DFT results

PBEsol gives Br5InK4(001) surface (I4/m) (13.1 Å film) an ionization potential (IP) of 4.9 eV.

vdW-DF-cx predicts that CdSSeZn(010) surface (Pm) (6.0 Å film) has an ionization potential (IP) of 5.9 eV.

PBEsol predicts that RhSbV(110) surface (F-43m) (4.2 Å film) has an ionization potential (IP) of 4.5 eV.

HSE06+D3 gives a freestanding sheet of Hf3S5Te (P31m) (2 layers) an ionization potential (IP) of 6.4 eV.